Calculated properties

[B2GP-PLYP-D3(BJ)//ωB97X-D3(BJ)] gas-phase dissociative electron attachment e⁻ + MoCl2(NCMe)2 → MoCl(NCMe)2 + Cl⁻, NCMe: acetonitrile (remark: not checked against measurements): thermochemical threshold energy at 0 K = -0.69 eV
[CCSD(T)//ωB97X-D3(BJ)] gas-phase dissociative ionization e⁻ + CuCp(C2H4) → CuCp⁺ + C2H4 + 2 e⁻ (remark: not checked against measurements): thermochemical threshold energy at 0 K = 9.54 eV
[CCSD(T)//ωB97X-D3(BJ)] gas-phase dissociative electron attachment e⁻ + InH(NMe2)2 → In(NMe2)2 + H⁻ (remark: not checked against measurements): thermochemical threshold energy at 0 K = 2.25 eV
[CCSD(T)//ωB97X-D3(BJ)] gas-phase dissociative electron attachment e⁻ + SbMe2(OSiMe3) → SbMe(OSiMe3) + CH3⁻ (remark: not checked against measurements): thermochemical threshold energy at 0 K = 2.48 eV